Calculated properties

## Ag4InSnSb2 in P-4m2, #115
HSEsol results
computed electronic band gap: 0.00 eV

## In2GaAs3 in C2/m, #12, +2% biaxial strain in the (001) plane
PBEsol results
electronic DOS in a window of about ±0.4 eV centered on the Fermi energy: 0.341 states/eV per atom
strain energy per atom: 8.057 meV atom⁻¹
mean in-plane stress σ_∥ (positive = tensile): 2.901 GPa

## WFeNi6 in P4/mmm, at 5 GPa
PET-OMat-S (machine-learned potential) results
volume per atom: 11.3 Å³ per atom

## Ba2Ir3O8 in C2/m, #12, -1.2% biaxial strain in the (001) plane
PBEsol results
volume per atom: 14.7 Å³ per atom

## NbCr3C4 in Pm-3m, #221, -3% biaxial strain in the (001) plane, other dimensions held
PBEsol results
strain energy per atom: 36.19 meV atom⁻¹
mean in-plane stress σ_∥ (positive = tensile): -24.33 GPa

## ordered Sn0.5Ge0.5Se0.5Te1.5 in Cmc21, #36
r²SCAN+D3(BJ) results
computed electronic band gap: 0.00 eV

## CaRh3Ge2 in P6/mmm, #191, -2% uniaxial strain along [0001]
HISS results
computed electronic band gap: 0.00 eV

## MoCrSb4 in Cm, #8, +2.4% biaxial strain in the (001) plane, other dimensions held
r2SCAN results
mean nearest-neighbour (NN) spacing: 2.830 Å
distance from chromium to the closest atom in its first coordination shell: 2.780 Å
maximum distance from Cr to its first-shell neighbors: 3.096 Å

## Ta3Bi4 in I4/mmm, #139, on the lattice of Ta3Sb4
r2SCAN results
electronic DOS in a window of about ±0.2 eV centered on the Fermi energy: 0.491 states/eV per atom

## TaSn3S2Se6 in P3m1
r²SCAN+D3(BJ) results
volume per atom: 24.4 Å³ per atom

## Ce2ZrO6 in P-3m1, #164
MACE-MPA-0 (machine-learned potential) results
volume per atom: 12.8 Å³ per atom

## TaVSi in P4/nmm, #129
HSE06 results
remark: doubtful: it includes the strain energy of another functional's geometry
formation energy: -0.73 eV/atom

## NbPtIn in P-62m, #189
r2SCAN results
electronic DOS in a window of about ±0.2 eV centered on the Fermi energy: 0.745 states/eV per atom

## C2H8FN4O4P in Cc, at 1.5 GPa
HSE06+D3(BJ) results
computed lowest direct band-gap energy E_dir: 6.637 eV

## C in C2/m, -0.5% uniaxial strain along [100]
r2SCAN results
average electron effective mass: 0.42 m₀
experiment: unstrained C (diamond, Fd-3m): electron mass 0.386 m_e (single crystal, conductivity, time-resolved cyclotron resonance)

## Ge2Ga2Se5 in P-3m1
HSE06 results
computed electronic band gap: 0.00 eV